Formula; Space group; Case; Method; Remark; Substitutional energy [eV]
Sc3In2Te6; C2/m; Bi substituting for In, 1 in 6; DFT (LDA); doubtful: it includes the strain energy of another functional's geometry; 0.8
Ba2Mg4In3Ga; C222; Au substituting for In (4-fold site), 1 in 9; MS-PBEl; doubtful: it includes the strain energy of another functional's geometry; -0.9
SnInAu; No. 186; substitutional zinc on the gold site, 1 in 8; optB86b-vdW; doubtful: it includes the strain energy of another functional's geometry; 0.5
tantalum disilicide; No. 153; substitutional platinum on the silicon site, 1 in 18; DFT-HSE06; -; 0.5
AlYLaMg; No. 216; substitutional barium on the lanthanum site, 1 in 8; MACE-MPA-0 (machine-learned potential); -; 1.1
Ga4CuRh3La2; No. 115; substitutional indium on the gallium site (site 2 of 3), 1 in 16; r2SCAN+SOC; -; 0.5
AsTe2; No. 12; substitutional bromine on the tellurium site (3-fold site), 1 in 24; optB88-vdW; doubtful: it includes the strain energy of another functional's geometry; -0.9
Al5Sb3Te3; No. 6; substitutional phosphorus on the tellurium site (2-fold site), 1 in 9; DFT-PBEsol; -; 1.3
Hf3Ta2NbC6; P-3m1; Pb substituting for Hf (site 2 of 2), 1 in 9; r2SCAN+SOC; doubtful: it includes the strain energy of another functional's geometry; 8.7
ordered Ga0.25Al0.75P0.25As0.75; No. 38; substitutional lead on the aluminum site (next to 4 As), 1 in 18; DFT (LDA); doubtful: it includes the strain energy of another functional's geometry; 2.2
InPt7; No. 225; substitutional gallium on the indium site, 1 in 8; DFT-HSE06; -; -0.3
pyrite-type lead dioxide; -; substitutional antimony on the lead site, 1 in 8; N12; doubtful; -2.8